Calculated properties

TaMoN2 in P63/mmc, O substituting for N, 1 in 16
functional: PBEsol
remark: doubtful: it includes the strain energy of another functional's geometry
energy of substitution: -0.94 eV

BiCuOTe in P4/nmm, N incorporated on the O sublattice, 1 in 8
functional: SevenNet-0 (machine-learned potential)
energy of substitution: 2.65 eV

Cr2CuSe4 in I4_1/amd, Al incorporated on the Cu sublattice, 1 in 4
functional: PBEsol
energy of substitution: -1.02 eV

Mo2Se3Te in P3m1, As incorporated on the Se sublattice (site 1 of 3), under -3% of biaxial strain in the (0001) plane, 1 in 12
functional: PBE+D3(BJ)
energy of substitution: 1.39 eV

3R-WS2, P incorporated on the S sublattice (site 1 of 2), 1 in 24
functional: r2SCAN+rVV10+SOC
remark: doubtful: it includes the strain energy of another functional's geometry
energy of substitution: 1.86 eV

SnNbHfS6 in P3m1, Ta incorporated on the Hf sublattice, 1 in 4
functional: r2SCAN+D3(BJ)
energy of substitution: 2.06 eV

rock-salt RbI in Fm-3m, Te incorporated on the I sublattice, 1 in 16
functional: LDA
remark: doubtful: it includes the strain energy of another functional's geometry
energy of substitution: 3.15 eV

HfSTe, Cl incorporated on the Te sublattice in a sheet, 1 in 12
functional: PBEsol
remark: doubtful
energy of substitution: -1.27 eV

Cu3Ge in P-6m2, As substituting for Ge, 1 in 9
functional: PBEsol
energy of substitution: 0.21 eV

Ge3Si3N8 in Pm, Bi substituting for Ge (site 3 of 3), 1 in 6
functional: r²SCAN
remark: doubtful: it includes the strain energy of another functional's geometry
energy of substitution: 5.91 eV

1H-AlCaSi in P-6m2, Sn incorporated on the Si sublattice, 1 in 8
functional: PBE
energy of substitution: 0.35 eV

WTaHf2C3 in R3m, Nb incorporated on the Ta sublattice, 1 in 4
functional: PBE
energy of substitution: 0.12 eV

Sn3Zn2HgP6 in P-4m2, Nb incorporated on the Sn sublattice (site 2 of 2), 1 in 6
functional: SevenNet-0+D3(BJ) (machine-learned potential)
energy of substitution: 0.26 eV

GeSi2C2Sn in P3m1, Ga incorporated on the Ge sublattice, 1 in 9
functional: r²SCAN
remark: doubtful
energy of substitution: -0.03 eV

AlCuRu in F-43m, Ga incorporated on the Al sublattice, 1 in 8
functional: r²SCAN
energy of substitution: 0.33 eV

BaSeS in Cc, Br incorporated on the S sublattice, 1 in 8
functional: rSCAN
remark: doubtful: it includes the strain energy of another functional's geometry
energy of substitution: -0.52 eV

VInCd2As4 in I-4, Tl incorporated on the Cd sublattice (site 2 of 2), 1 in 8
functional: PBEsol
remark: doubtful: it includes the strain energy of another functional's geometry
energy of substitution: 0.08 eV

Au4Ti in C2/m, Mo incorporated on the Ti sublattice, 1 in 6
functional: PBEsol
remark: doubtful: it includes the strain energy of another functional's geometry
energy of substitution: 2.99 eV

ZnCd3Te4 in P-43m, As incorporated on the Te sublattice, 1 in 16
functional: PBE
energy of substitution: 1.34 eV

LiNaC2 in Imm2, Mg incorporated on the Li sublattice, 1 in 8
functional: PET-OMat-S (machine-learned potential)
energy of substitution: 0.18 eV

Si2GeSn in R3m, P incorporated on the Si sublattice (next to 1 Ge and 3 Sn), 1 in 14
functional: r²SCAN
remark: doubtful
energy of substitution: 0.09 eV

BiKF6 in Ia-3, Rb incorporated on the K sublattice, 1 in 4
functional: PET-MAD-S 1.6+D3(BJ) (machine-learned potential)
energy of substitution: 0.01 eV

Ge2As2Te5 in P-3m1, Br incorporated on the Te sublattice (next to 6 Ge), 1 in 20
functional: MACE-MPA-0 (machine-learned potential)
remark: doubtful: it includes the strain energy of another functional's geometry
energy of substitution: -0.44 eV

vacancy-ordered double perovskite SnCs2I6, Bi incorporated on the Sn sublattice, 1 in 4
functional: PBEsol
energy of substitution: 0.34 eV